Calculated properties

r²SCAN+rVV10 run on Mo-terminated A15-structured Mo3Si(001)–Co(0001) interface finished: interface spacing = 1.47 Å
r²SCAN with hybrid band edges run on GaN with a P0.7Al0.3O1.89N0.21 overlayer (remark: a learned potential made the glass; this method failed a lab check: barrier for electrons) finished: conduction band lineup (P0.7Al0.3O1.89N0.21 measured from GaN) = 4.44 eV
r²SCAN+rVV10 run on P-4m2 AlInP2(100) [zincblende (110)] on P-3m1 Ba3MgNb2O9(11-20) finished: W_sep = 1.44 J m⁻², d_min (film–substrate) = 1.82 Å, potential step due to the interface dipole = 2.12 eV
r2SCAN run on Zn on diamond(001) finished: interface energy = 3.83 J m⁻²
HSE06 with spin–orbit coupling run on GaP/Al0.375Ga0.625P, coherently strained to (110)-oriented GaP finished: conduction band lineup (Al0.375Ga0.625P measured from GaP) = -0.224 eV, valence band lineup (GaP measured from Al0.375Ga0.625P) = 0.216 eV, calculated band gap of GaP = 2.218 eV, calculated band gap of Al0.375Ga0.625P = 2.210 eV
r²SCAN+rVV10 run on I4/mmm Ca4As2O(001)/F-43m HfPdSn(100) stack finished: W_sep = 1.76 J m⁻², d_min (film–substrate) = 2.78 Å, potential step due to the interface dipole = -2.05 eV
r2SCAN run on CaTa on top of Al2O3 (remark: a learned potential made the glass) finished: vacuum WF of the gate electrode with the dielectric removed = 2.798 eV, unrelaxed W_ad = 2.730 J m⁻²
r²SCAN+rVV10 run on I4/mcm CoSn2(110)/P4/nmm SrTiN2(001) stack finished: d_min (film–substrate) = 2.15 Å, potential step due to the interface dipole = 2.63 eV
r²SCAN+rVV10 with HSE06 band edges run on I4/mmm WSi2(001) on top of Fd-3m MgAl2O4(110) (remark: this method failed a lab check: a barrier's change between two metals on one substrate) finished: n-SBH = 3.36 eV, p-SBH = 3.91 eV
r²SCAN+rVV10 run on P6_3/mmc AlTi4N3(0001)/P-3m1 Ti2O(0001) stack finished: W_sep = 4.76 J m⁻², d_min (film–substrate) = 2.92 Å, contact potential across the interface = 0.19 eV
r²SCAN+rVV10 with HSE06 band edges run on I4/mmm Pa(110) on top of P31c Si3N4(10-10) (remark: this method failed a lab check: a barrier's change between two metals on one substrate) finished: n-SBH = 3.18 eV, p-SBH = 2.96 eV
r²SCAN+rVV10 run on Pnma HfSi(110)/Ia-3 Gd2O3(110) stack (remark: this method failed a lab check: work of separation) finished: W_sep = 1.79 J m⁻²
r²SCAN+rVV10 with HSE06 band edges run on C2/m Al2O3(100)/Fm-3m NiO(100) finished: valence band lineup (Al2O3 measured from NiO) = -1.39 eV, conduction band lineup (Al2O3 measured from NiO) = 0.62 eV
r2SCAN run on crystalline ReTa on top of Al2O3, with 4.5 O/nm² at the interface (remark: a learned potential made the glass; this method failed its lab check) finished: effective work function of the metal on the dielectric = 4.483 eV
r²SCAN with hybrid band edges run on Si with a SiO2 overlayer (remark: a learned potential made the glass; this method failed its lab check) finished: conduction band lineup (SiO2 measured from Si) = 3.196 eV; vs observed: the interface of SiO2 with Si: conduction band offset = 3.25 eV (SiO2's edge is the higher, barrier from Si conduction band into thermal oxide conduction band, photoemission)
r²SCAN+rVV10 run on F-43m CuBr(100)/P-4m2 InGaP2(001) [zincblende (100)], fit 4 (remark: not checked against measurements) finished: valence band lineup (CuBr measured from InGaP2) = 0.99 eV, conduction band lineup (CuBr measured from InGaP2) = 0.47 eV
r2SCAN run on amorphous SiO2/largely crystalline HfO2 with an oxide layer whose cations are 75% Ba and 25% Rb (remark: a learned potential made the glass) finished: Vth change = -1.419 V, thickness added by the inserted layer = 3.075 Å, E_form per cation w.r.t. crystalline oxide = -1.542 eV
r2SCAN run on LaC2/ZnO(10-10) stack finished: interface energy = -1.65 J m⁻²
r2SCAN run on Tb on GaP(110) finished: interface energy = -2.93 J m⁻²
r²SCAN+rVV10 run on Fd-3m LaMg2(110) on Pm-3m NiAl(110) finished: W_sep = 2.26 J m⁻², d_min (film–substrate) = 2.50 Å, contact potential across the interface = -1.72 eV
r²SCAN+rVV10 with HSE06 band edges run on R-3m RbErO2(10-14)/Ia-3 Lu2O3(110) (remark: 4f levels left out) finished: valence band lineup (RbErO2 measured from Lu2O3) = 0.56 eV, conduction band lineup (RbErO2 measured from Lu2O3) = -0.06 eV
r²SCAN+rVV10 with HSE06 band edges run on 2D heterostructure PtS2/InSe finished: conduction band lineup (PtS2 measured from InSe) = -0.175 eV
r2SCAN run on Hf3Ge2/diamond(110) stack finished: interface energy = 3.50 J m⁻²
r²SCAN+rVV10 with HSE06 band edges run on P4/mmm TiAlN2(001) [rock salt (100)] on top of Pnma K2SO4(001) (remark: this method failed a lab check: a barrier's change between two metals on one substrate) finished: n-SBH = 1.35 eV, p-SBH = 6.24 eV